Simulation summary

formula & functional & resistance-area product [fΩ m²] \\
\hline
Σ17(530) grain boundary in Cu with S at interstitial site 1 & LDA (CP2K, on a learned potential's structure) & 0.4802 \\
second configuration of the (21$\bar{3}$0) grain boundary in ruthenium & LDA (CP2K, on a learned potential's structure) & 1.030 \\
Σ5(210) grain boundary of Mo doped interstitially with S at site 1 & LDA (SIESTA, unrelaxed, basis: double-ζ polarised) & 0.9132 \\
Σ7 (123) coincidence site lattice (CSL) boundary of iridium & r2SCAN (our DFT code, on a learned potential's structure) & 0.6907 \\
a Σ17(223) grain boundary in Cu & r2SCAN (CP2K, on a learned potential's structure) & 0.1704 \\
(11$\bar{2}$1) grain boundary in ruthenium doped substitutionally with sulfur at the site of large local atomic volume & r2SCAN (our DFT code, on a learned potential's structure) & 0.8244 \\
a (11-21) grain boundary in Ru with C in hole 2 & LDA (SIESTA, unrelaxed, minimal basis) & 0.385 \\
Σ11(113) grain boundary in iridium with chlorine occupying interstitial position 1 & LDA (SIESTA, on a learned potential's structure, single-ζ) & 0.6722 \\